{"formula": "AgIn5S8", "sg": "P-42m, no. 111", "xc": "DFT (r2SCAN)", "V/N [Å^3/atom]": 25.9}